{"formula": "cubic HfN", "sg": "Fm-3m, No. 225", "case": "vacancy-assisted manganese migration, substitutional on the Hf site, paired with a Hf vacancy, chemical potentials limited by the elemental phases or spontaneous vacancy formation, competing compounds neglected", "xc": "PBEsol on r2SCAN geometries", "remark": "the same calculation in r2SCAN missed its lab check; diffusion in real samples may be far faster", "diffusion activation energy at the equilibrium vacancy concentration under Hf-rich conditions [eV]": 5.31, "diffusion activation energy at the equilibrium vacancy concentration under N-rich conditions [eV]": 3.41}